## TlH2Cl3 (space group C2/c)
r²SCAN shifted to the HSE06 gap results
static index of refraction (electronic only): 1.81
clamped-ion dielectric permittivity ε(∞): 3.26
refractive index at a wavelength of 589 nm: 1.85
double refraction at long wavelengths: 0.116
Δn(589 nm): 0.121
Abbe number: 30

## Rb2LiVO4 (space group Cmc21)
r²SCAN shifted to the HSE06 gap results
static index of refraction (electronic only): 1.74
clamped-ion dielectric permittivity ε(∞): 3.03
refractive index at a wavelength of 589 nm: 1.77
double refraction at long wavelengths: 0.013
Δn(589 nm): 0.014
Abbe number: 35

## Cs3PrSm2Se6 (space group C2/m)
r²SCAN+rVV10 shifted to the HSE06 gap results
static index of refraction (electronic only): 2.29
clamped-ion dielectric permittivity ε(∞): 5.23
refractive index at a wavelength of 589 nm: 2.45
double refraction at long wavelengths: 0.089
Δn(589 nm): 0.127
Abbe number: 9.6

## Cs3SrCd2F9 (space group P-3m1)
r²SCAN shifted to the HSE06 gap results
static index of refraction (electronic only): 1.53
clamped-ion dielectric permittivity ε(∞): 2.35
refractive index at a wavelength of 589 nm: 1.54
double refraction at long wavelengths: 0.000
Δn(589 nm): 0.000
Abbe number: 78

## C16H12ClN3S (space group P-1)
r²SCAN+rVV10 shifted to the HSE06 gap results
static index of refraction (electronic only): 1.99
clamped-ion dielectric permittivity ε(∞): 3.95
refractive index at a wavelength of 589 nm: 2.17
double refraction at long wavelengths: 0.796
Δn(589 nm): 1.141
direct absorption onset at α = 1 μm⁻¹: 2.88 eV

## Cs3TiCl7 (space group P4/mbm)
r²SCAN+rVV10 shifted to the HSE06 gap results
static index of refraction (electronic only): 1.81
clamped-ion dielectric permittivity ε(∞): 3.26
refractive index at a wavelength of 589 nm: 1.87
double refraction at long wavelengths: 0.001
Δn(589 nm): 0.004
Abbe number: 14

## K2SeO4 (space group Fddd)
r²SCAN shifted to the HSE06 gap results
static index of refraction (electronic only): 1.56
clamped-ion dielectric permittivity ε(∞): 2.42
refractive index at a wavelength of 589 nm: 1.57
double refraction at long wavelengths: 0.013
Δn(589 nm): 0.014
Abbe number: 59
expt.: K2SeO4 (orthorhombic, Pnma): refractive index = 1.5413 (single crystal, at 671 nm, greatest principal value)

## praseodymium orthovanadate (space group P21/c)
r²SCAN shifted to the HSE06 gap results
static index of refraction (electronic only): 2.06
clamped-ion dielectric permittivity ε(∞): 4.26
refractive index at a wavelength of 589 nm: 2.11
double refraction at long wavelengths: 0.124
Δn(589 nm): 0.135
Abbe number: 31